Calculated properties

amorphous GaZnO_x (Ga/Zn = 1/1), O atom (bonded to 3 Ga at 1.86 to 1.90 Å) (the higher in coupling of 2 such), defect-free, quenched sample 3 / r²SCAN (remark: such values missed their lab check; a learned potential made the glass) / ¹⁷O NMR quadrupolar coupling parameter C_Q: 6.30 MHz / η_Q: 0.32
a-InGaZnO (In:Ga:Zn = 2:1:3), O atom (bonded to 1 In, 1 Ga and 2 Zn at 1.95 to 2.26 Å), defect-free, quenched sample 5 / r²SCAN (remark: such values missed their lab check; a learned potential made the glass) / ¹⁷O NMR quadrupolar coupling parameter C_Q: 2.40 MHz / η_Q: 0.79
a-InGaZnO (In:Ga:Zn = 1:4:1), O atom (bonded to 1 In, 2 Ga and 1 Zn at 1.89 to 2.26 Å), defect-free, quenched sample 4 / HSE06 on r²SCAN geometries (remark: such values missed their lab check; a learned potential made the glass) / ¹⁷O NMR quadrupolar coupling parameter C_Q: 2.82 MHz
amorphous Ga-Zn oxide (Ga:Zn = 5:1), O atom (bonded to 2 Ga and 1 Zn; to 3 Ga and 1 Zn without the defect; 3.97 Å from the defect) at an O vacancy (charge 0; the missing O was bonded to 3 Ga; nearest metals Ga at 1.5 Å, Ga at 1.7 Å, Ga at 2.4 Å, Ga at 3.1 Å and Ga at 3.4 Å) / r²SCAN (remark: such values missed their lab check; a learned potential made the glass) / ¹⁷O NMR quadrupolar coupling parameter C_Q: 2.05 MHz / η_Q: 0.53